DFT results

When amorphous La50Al24Zr20Hf6 oxide is calculated with r2SCAN with HSE06's shift (remark: a learned potential made the glass), the calculated Tauc optical gap is 5.43 eV and the index of refraction (n) for 633 nm light is 2.004.

When amorphous hafnium yttrium tantalum oxide (Y/(Hf+Y+Ta) = 0.09, Ta/(Hf+Y+Ta) = 0.07) is calculated with r2SCAN+rVV10 (remark: a learned potential made the glass), the mass per unit volume is 8.932 g/cc, the tensile modulus is 146 GPa, the mean cation coordination number is 6.40, the average bond distance is 2.121 Å and the formation energy E_f is -3.69 eV/atom.

When amorphous Hf37Zr36Ta27 oxide is calculated with r²SCAN (remark: a learned potential made the glass), the static relative permittivity ε_r is 20.1.

We ran r2SCAN with HSE06's shift on amorphous Zn43In30Ga27 oxide (remark: a learned potential made the glass) and found that its index of refraction (n) for 633 nm light is 2.051.

We ran r²SCAN on amorphous AlSiON (23.5 at.% Al, 15 at.% Si, 53.4 at.% O and 8 at.% N) (remark: a learned potential made the glass) and found that its energy of formation is -2.746 eV/atom.

When amorphous Si79Y21 oxynitride with 62% N is calculated with r2SCAN with HSE06's shift (remark: a learned potential made the glass), the calculated Tauc optical gap is 4.31 eV and the index of refraction (n) for 633 nm light is 1.948.

When amorphous Co46Fe29Y16B9 is calculated with r²SCAN (remark: a learned potential made the glass), the mass per unit volume is 7.040 g/cc, the average atomic coordination is 11.7, the average bond distance is 2.648 Å and the formation energy E_f is 0.0114 eV/atom.

We ran r²SCAN on amorphous aluminum magnesium silicon oxide (Mg/(Al+Mg+Si) = 0.4, Si/(Al+Mg+Si) = 0.1) (remark: a learned potential made the glass) and found that its static relative permittivity ε_r is 8.38.

When amorphous SiBON (30.1 at.% Si, 8 at.% B, 41.5 at.% O and 20.4 at.% N) is calculated with r²SCAN (remark: a learned potential made the glass), the static relative permittivity ε_r is 4.97.

When amorphous indium tin silicon oxide (Sn/(In+Sn+Si) = 0.4, Si/(In+Sn+Si) = 0.06) is calculated with r2SCAN+rVV10 (remark: a learned potential made the glass), the mass per unit volume is 6.526 g/cc, the tensile modulus is 111 GPa, the mean cation coordination number is 5.71, the average bond distance is 2.105 Å and the formation energy E_f is -1.85 eV/atom.

When amorphous HfLaON (27.1 at.% Hf, 8.1 at.% La, 61.5 at.% O and 3.2 at.% N) is calculated with r²SCAN (remark: a learned potential made the glass), the static relative permittivity ε_r is 20.5.

When amorphous Si73B16Li11 oxide is calculated with r2SCAN with HSE06's shift (remark: a learned potential made the glass), the calculated Tauc optical gap is 7.78 eV and the index of refraction (n) for 633 nm light is 1.480.

When amorphous In–Ge–As–Te (8 at.% In, 9 at.% Ge, 10 at.% As and 73 at.% Te) is calculated with r2SCAN with HSE06's shift (remark: a learned potential made the glass), the index of refraction (n) for 1550 nm light is 4.212.

When amorphous SiN (atomic ratio Si:N = 54:46, density 2.952 g/cm³) is calculated with r2SCAN with HSE06's shift (remark: a learned potential made the glass; this method failed a lab check: refractive index), the index of refraction (n) for 633 nm light is 2.769.

We ran r2SCAN with HSE06's shift on amorphous ZrHfYAlON (16.1 at.% Zr, 9 at.% Hf, 7.8 at.% Y, 6.3 at.% Al, 39.5 at.% O and 21.3 at.% N) (remark: a learned potential made the glass) and found that its calculated Tauc optical gap is 3.37 eV and its index of refraction (n) for 633 nm light is 2.350.

When amorphous Si31B24Al23Ti22 oxide is calculated with r2SCAN+rVV10 (remark: a learned potential made the glass), the mass per unit volume is 2.537 g/cc, the tensile modulus is 63.7 GPa, the mean cation coordination number is 4.01, the average bond distance is 1.674 Å and the formation energy E_f is -2.96 eV/atom.